Calculations on Sr3Mg2In4 (C2/m) with r2SCAN meta-GGA yield an imaginary dielectric function ε2 (interband only) at 3 eV of 10 and an imaginary dielectric function ε2 (interband only) at 5 eV of 3.7.

Calculations on Ba3Rh2In3 (Cmcm) with r2SCAN meta-GGA yield an imaginary dielectric function ε2 (interband only) at 3 eV of 7.4 and an imaginary dielectric function ε2 (interband only) at 5 eV of 3.6.

With r2SCAN meta-GGA, we obtain for Ca4Mg3Au (P4/mmm) an imaginary dielectric function ε2 (interband only) at 0.5 eV of 43, an imaginary dielectric function ε2 (interband only) at 0.75 eV of 11, an imaginary dielectric function ε2 (interband only) at 1 eV of 5.9, an imaginary dielectric function ε2 (interband only) at 1.25 eV of 8.7, an imaginary dielectric function ε2 (interband only) at 1.5 eV of 8.2 and an imaginary dielectric function ε2 (interband only) at 2 eV of 6.9.

With r2SCAN meta-GGA, we obtain for WMo2Cr (P4/mmm) an imaginary dielectric function ε2 (interband only) at 0.5 eV of 70, an imaginary dielectric function ε2 (interband only) at 0.75 eV of 101, an imaginary dielectric function ε2 (interband only) at 1 eV of 50, an imaginary dielectric function ε2 (interband only) at 1.25 eV of 35, an imaginary dielectric function ε2 (interband only) at 1.5 eV of 30 and an imaginary dielectric function ε2 (interband only) at 2 eV of 30.

Calculations on CaYCu2 (Amm2) with r2SCAN meta-GGA yield an imaginary dielectric function ε2 (interband only) at 3 eV of 5.7 and an imaginary dielectric function ε2 (interband only) at 5 eV of 3.8.

Calculations on AgIn5Ga4 (P4/mmm) with r2SCAN meta-GGA yield an imaginary dielectric function ε2 (interband only) at 0.5 eV of 217, an imaginary dielectric function ε2 (interband only) at 0.75 eV of 91, an imaginary dielectric function ε2 (interband only) at 1 eV of 66, an imaginary dielectric function ε2 (interband only) at 1.25 eV of 44, an imaginary dielectric function ε2 (interband only) at 1.5 eV of 40 and an imaginary dielectric function ε2 (interband only) at 2 eV of 17.

With r2SCAN meta-GGA, we obtain for Li4MgGa (P6/mmm) an imaginary dielectric function ε2 (interband only) at 3 eV of 4.1 and an imaginary dielectric function ε2 (interband only) at 5 eV of 2.9.

With r2SCAN meta-GGA, we obtain for Mg2ScHf3N6 (C2/m) an imaginary dielectric function ε2 (interband only) at 0.5 eV of 1.0, an imaginary dielectric function ε2 (interband only) at 0.75 eV of 0.28, an imaginary dielectric function ε2 (interband only) at 1 eV of 0.60, an imaginary dielectric function ε2 (interband only) at 1.25 eV of 1.2, an imaginary dielectric function ε2 (interband only) at 1.5 eV of 0.51 and an imaginary dielectric function ε2 (interband only) at 2 eV of 0.17.

Calculations on Ba2MgAu4Sn3 (P-4m2) with r2SCAN meta-GGA yield an imaginary dielectric function ε2 (interband only) at 3 eV of 10 and an imaginary dielectric function ε2 (interband only) at 5 eV of 6.2.

With r2SCAN meta-GGA, we obtain for NdOs4B4 (P42/n) an imaginary dielectric function ε2 (interband only) at 0.5 eV of 15, an imaginary dielectric function ε2 (interband only) at 0.75 eV of 16, an imaginary dielectric function ε2 (interband only) at 1 eV of 17, an imaginary dielectric function ε2 (interband only) at 1.25 eV of 22, an imaginary dielectric function ε2 (interband only) at 1.5 eV of 20 and an imaginary dielectric function ε2 (interband only) at 2 eV of 19.

With r2SCAN meta-GGA, we obtain for LaMgPd4 (F-43m) an imaginary dielectric function ε2 (interband only) at 3 eV of 11 and an imaginary dielectric function ε2 (interband only) at 5 eV of 9.2.

Calculations on Mg2RhPt (P4/mmm) with r2SCAN meta-GGA yield an imaginary dielectric function ε2 (interband only) at 0.5 eV of 45, an imaginary dielectric function ε2 (interband only) at 0.75 eV of 43, an imaginary dielectric function ε2 (interband only) at 1 eV of 44, an imaginary dielectric function ε2 (interband only) at 1.25 eV of 29, an imaginary dielectric function ε2 (interband only) at 1.5 eV of 23 and an imaginary dielectric function ε2 (interband only) at 2 eV of 17.

Calculations on Ca3YAu4 (Im-3m) with r2SCAN meta-GGA yield an imaginary dielectric function ε2 (interband only) at 0.5 eV of 31, an imaginary dielectric function ε2 (interband only) at 0.75 eV of 8.8, an imaginary dielectric function ε2 (interband only) at 1 eV of 4.4, an imaginary dielectric function ε2 (interband only) at 1.25 eV of 3.6, an imaginary dielectric function ε2 (interband only) at 1.5 eV of 3.0 and an imaginary dielectric function ε2 (interband only) at 2 eV of 4.3.

With r2SCAN meta-GGA, we obtain for Zr5Sn3B (P63/mcm) an imaginary dielectric function ε2 (interband only) at 3 eV of 14 and an imaginary dielectric function ε2 (interband only) at 5 eV of 11.

With r2SCAN meta-GGA, we obtain for HfZrP2 (P-3m1) an imaginary dielectric function ε2 (interband only) at 0.5 eV of 47, an imaginary dielectric function ε2 (interband only) at 0.75 eV of 39, an imaginary dielectric function ε2 (interband only) at 1 eV of 33, an imaginary dielectric function ε2 (interband only) at 1.25 eV of 31, an imaginary dielectric function ε2 (interband only) at 1.5 eV of 26 and an imaginary dielectric function ε2 (interband only) at 2 eV of 19.

Calculations on RuCuZnGa (Pmmm) with r2SCAN meta-GGA yield an imaginary dielectric function ε2 (interband only) at 0.5 eV of 23, an imaginary dielectric function ε2 (interband only) at 0.75 eV of 22, an imaginary dielectric function ε2 (interband only) at 1 eV of 23, an imaginary dielectric function ε2 (interband only) at 1.25 eV of 17, an imaginary dielectric function ε2 (interband only) at 1.5 eV of 13 and an imaginary dielectric function ε2 (interband only) at 2 eV of 9.0.

Calculations on SrPd4Ga2 (P42/mnm) with r2SCAN meta-GGA yield an imaginary dielectric function ε2 (interband only) at 0.5 eV of 46, an imaginary dielectric function ε2 (interband only) at 0.75 eV of 41, an imaginary dielectric function ε2 (interband only) at 1 eV of 31, an imaginary dielectric function ε2 (interband only) at 1.25 eV of 26, an imaginary dielectric function ε2 (interband only) at 1.5 eV of 24 and an imaginary dielectric function ε2 (interband only) at 2 eV of 17.

With r2SCAN meta-GGA, we obtain for Sr2Pd9Sn4 (P-3m1) an imaginary dielectric function ε2 (interband only) at 0.5 eV of 73, an imaginary dielectric function ε2 (interband only) at 0.75 eV of 28, an imaginary dielectric function ε2 (interband only) at 1 eV of 19, an imaginary dielectric function ε2 (interband only) at 1.25 eV of 14, an imaginary dielectric function ε2 (interband only) at 1.5 eV of 12 and an imaginary dielectric function ε2 (interband only) at 2 eV of 8.5.

With r2SCAN meta-GGA, we obtain for Sr2Pd3Sb2 (C2/m) an imaginary dielectric function ε2 (interband only) at 3 eV of 8.6 and an imaginary dielectric function ε2 (interband only) at 5 eV of 6.1.

Calculations on BaCuZnGa2 (I-4m2) with r2SCAN meta-GGA yield an imaginary dielectric function ε2 (interband only) at 3 eV of 11 and an imaginary dielectric function ε2 (interband only) at 5 eV of 5.2.

With r2SCAN meta-GGA, we obtain for Ca2Rh4ZnGa3 (P-4m2) an imaginary dielectric function ε2 (interband only) at 0.5 eV of 80, an imaginary dielectric function ε2 (interband only) at 0.75 eV of 56, an imaginary dielectric function ε2 (interband only) at 1 eV of 42, an imaginary dielectric function ε2 (interband only) at 1.25 eV of 28, an imaginary dielectric function ε2 (interband only) at 1.5 eV of 25 and an imaginary dielectric function ε2 (interband only) at 2 eV of 17.

Calculations on Sc6In2N (Fm-3m) with r2SCAN meta-GGA yield an imaginary dielectric function ε2 (interband only) at 0.5 eV of 45, an imaginary dielectric function ε2 (interband only) at 0.75 eV of 17, an imaginary dielectric function ε2 (interband only) at 1 eV of 13, an imaginary dielectric function ε2 (interband only) at 1.25 eV of 22, an imaginary dielectric function ε2 (interband only) at 1.5 eV of 27 and an imaginary dielectric function ε2 (interband only) at 2 eV of 16.

With r2SCAN meta-GGA, we obtain for Ti4C2BiS (P-6m2) an imaginary dielectric function ε2 (interband only) at 3 eV of 12 and an imaginary dielectric function ε2 (interband only) at 5 eV of 13.

With r2SCAN meta-GGA, we obtain for YNi3Ga2 (P-62m) an imaginary dielectric function ε2 (interband only) at 3 eV of 10 and an imaginary dielectric function ε2 (interband only) at 5 eV of 7.5.

Calculations on Sr3Zn7Ga4 (C2/m) with r2SCAN meta-GGA yield an imaginary dielectric function ε2 (interband only) at 3 eV of 12 and an imaginary dielectric function ε2 (interband only) at 5 eV of 4.6.

Calculations on Ti5NbRu4 (P4/mmm) with r2SCAN meta-GGA yield an imaginary dielectric function ε2 (interband only) at 3 eV of 26 and an imaginary dielectric function ε2 (interband only) at 5 eV of 13.

Calculations on Ag8ZnGa6 (R-3) with r2SCAN meta-GGA yield an imaginary dielectric function ε2 (interband only) at 0.5 eV of 143, an imaginary dielectric function ε2 (interband only) at 0.75 eV of 78, an imaginary dielectric function ε2 (interband only) at 1 eV of 56, an imaginary dielectric function ε2 (interband only) at 1.25 eV of 48, an imaginary dielectric function ε2 (interband only) at 1.5 eV of 36 and an imaginary dielectric function ε2 (interband only) at 2 eV of 22.

With r²SCAN+rVV10, we obtain for PtTe (P42/mmc) an imaginary dielectric function ε2 (interband only) at 0.5 eV of 0.00, an imaginary dielectric function ε2 (interband only) at 0.75 eV of 0.49, an imaginary dielectric function ε2 (interband only) at 1 eV of 1.7, an imaginary dielectric function ε2 (interband only) at 1.25 eV of 5.4, an imaginary dielectric function ε2 (interband only) at 1.5 eV of 7.3 and an imaginary dielectric function ε2 (interband only) at 2 eV of 14.

With r2SCAN meta-GGA, we obtain for Mg2ZrPt (Cmcm) an imaginary dielectric function ε2 (interband only) at 3 eV of 11 and an imaginary dielectric function ε2 (interband only) at 5 eV of 7.6.

Calculations on La2Ni4PdSb3 (P-4m2) with r2SCAN meta-GGA yield an imaginary dielectric function ε2 (interband only) at 3 eV of 8.8 and an imaginary dielectric function ε2 (interband only) at 5 eV of 9.0.

With r2SCAN meta-GGA, we obtain for PrNi2B2C (I4/mmm) an imaginary dielectric function ε2 (interband only) at 3 eV of 12 and an imaginary dielectric function ε2 (interband only) at 5 eV of 6.2.

With r2SCAN meta-GGA, we obtain for Pd4AuSb (C2/m) an imaginary dielectric function ε2 (interband only) at 0.5 eV of 72, an imaginary dielectric function ε2 (interband only) at 0.75 eV of 60, an imaginary dielectric function ε2 (interband only) at 1 eV of 41, an imaginary dielectric function ε2 (interband only) at 1.25 eV of 33, an imaginary dielectric function ε2 (interband only) at 1.5 eV of 24 and an imaginary dielectric function ε2 (interband only) at 2 eV of 16.